{"formula": "K₃CrO₈", "sg": "#121", "case": "neutral V_K center (8-fold site), 24-atom cell, μ_i = μ_i(pure element)", "xc": "OFR2", "remark": "doubtful: it includes the strain energy of another functional's geometry", "formation energy [eV]": 3.58}
{"formula": "Ti₃MoNi₂", "sg": "#123", "case": "neutral V_Ti center (next to 4 Mo, 4 Ni and 6 Ti), 24-atom cell, μ_i = μ_i(pure element)", "xc": "MS0", "remark": "doubtful: it includes the strain energy of another functional's geometry", "formation energy [eV]": 3.03}
{"formula": "MgBeCd2Te4", "sg": "Cm", "case": "neutral Be vacancy, 48-atom cell, from the pure elements", "xc": "DFT (r2SCAN)", "formation energy [eV]": 2.17}
{"formula": "GaAlBN₃", "sg": "#36", "case": "neutral V_N center (site 1 of 3), 24-atom cell, μ_i = μ_i(pure element)", "xc": "DFT-PBEsol", "formation energy [eV]": 4.59}
{"formula": "Gd₃Cu₃Sb₄", "sg": "#220", "case": "neutral V_Cu center, 40-atom cell, μ_i = μ_i(pure element)", "xc": "MACE-MPA-0 (machine-learned potential)", "formation energy [eV]": 0.36}
{"formula": "K₂NaGaI₄", "sg": "#10", "case": "neutral Ga_I center (next to 2 Ga, 3 K and 1 Na), 32-atom cell, μ_i = μ_i(pure element)", "xc": "DFT (r2SCAN)", "formation energy [eV]": 4.36}
{"formula": "Y3IrPdAgIn3", "sg": "P3", "case": "neutral Ir interstitial, 27-atom cell, from the pure elements", "xc": "PET-MAD-S 1.6 (machine-learned potential)", "formation energy [eV]": 1.45}
{"formula": "NbCo₄Ni", "sg": "#216", "case": "neutral Nb_Ni center, 24-atom cell, μ_i = μ_i(pure element)", "xc": "hybrid DFT (HSE06)", "remark": "doubtful: it includes the strain energy of another functional's geometry", "formation energy [eV]": -1.20}
{"formula": "Ni₄Cu₃Al", "sg": "#25", "case": "neutral Ni_Al center, 32-atom cell, μ_i = μ_i(pure element)", "xc": "hybrid DFT (HSE06)", "remark": "doubtful: it includes the strain energy of another functional's geometry", "formation energy [eV]": 1.13}
{"formula": "In₄Ga₃Sb₇", "sg": "#146", "case": "neutral V_Ga center, 28-atom cell, μ_i = μ_i(pure element)", "xc": "r²SCAN+D3(BJ)", "formation energy [eV]": 2.57}
{"formula": "Fe₄CoPd₂Ni", "sg": "#123", "case": "neutral Nᵢ center, 32-atom cell, μ_i = μ_i(pure element)", "xc": "N12", "remark": "doubtful: it includes the strain energy of another functional's geometry", "formation energy [eV]": -0.41}
{"formula": "layered LiRhO₂", "case": "neutral Rh_Li center, 28-atom cell, μ_i = μ_i(pure element)", "xc": "DFT (r2SCAN)", "formation energy [eV]": 5.80}
{"formula": "TaW₅Mo₂", "sg": "#55", "case": "neutral W_Mo center, 32-atom cell, μ_i = μ_i(pure element)", "xc": "hybrid DFT (HSE06)", "remark": "doubtful: it includes the strain energy of another functional's geometry", "formation energy [eV]": 0.07}
{"formula": "Ge7Si4C", "sg": "Cm", "case": "neutral Si vacancy (site 3 of 4), 36-atom cell, from the pure elements", "xc": "hybrid DFT (HSE06)", "remark": "doubtful: it includes the strain energy of another functional's geometry", "formation energy [eV]": 2.35}
{"formula": "Hf2WIrO8", "sg": "Cmmm", "case": "neutral Hf vacancy, 24-atom cell, from the pure elements", "xc": "AM05", "remark": "doubtful: it includes the strain energy of another functional's geometry", "formation energy [eV]": 8.11}
{"formula": "BaCa₂Ti₂H₁₄", "sg": "#139", "case": "neutral V_H center (4-fold site), 38-atom cell, μ_i = μ_i(pure element)", "xc": "DFT-PBEsol", "formation energy [eV]": 0.92}
{"formula": "CoPtSi", "sg": "F-43m", "case": "neutral Co vacancy, 24-atom cell, from the pure elements", "xc": "MS-B86bl", "formation energy [eV]": 1.33}
{"formula": "Zr5Pb3", "sg": "P63/mcm", "case": "neutral Pb vacancy, 32-atom cell, Pb-rich", "xc": "DFT-PBEsol", "formation energy [eV]": 3.32}
{"formula": "Cu₃Ge", "sg": "#194", "case": "neutral Cu_Ge center, Cu-rich case, periodic cell with 24 atoms", "xc": "optPBE-vdW", "formation energy [eV]": 0.02}
{"formula": "Ti₂Cr₂CN₃", "sg": "#166", "case": "neutral Cr_Ti center, 32-atom cell, μ_i = μ_i(pure element)", "xc": "r²SCAN+rVV10", "formation energy [eV]": 2.29}
{"formula": "Ga6AlSb7", "sg": "Cm", "case": "neutral Ga vacancy (site 6 of 6), 42-atom cell, from the pure elements", "xc": "SevenNet-0+D3(BJ) (machine-learned potential)", "formation energy [eV]": 1.19}
{"formula": "In8As7Sb", "sg": "R3", "case": "neutral In vacancy (site 4 of 4), 32-atom cell, from the pure elements", "xc": "hybrid DFT (HSE06)", "remark": "doubtful: it includes the strain energy of another functional's geometry", "formation energy [eV]": 2.36}
{"formula": "V2WSi6", "sg": "C222", "case": "neutral V-on-Si antisite (10-fold site), 36-atom cell, from the pure elements", "xc": "hybrid DFT (HSE06)", "remark": "doubtful: it includes the strain energy of another functional's geometry", "formation energy [eV]": 1.17}
{"formula": "InAl5N5P", "sg": "Cm", "case": "neutral Li interstitial, 36-atom cell, from the pure elements", "xc": "N12", "remark": "doubtful: it includes the strain energy of another functional's geometry", "formation energy [eV]": 1.23}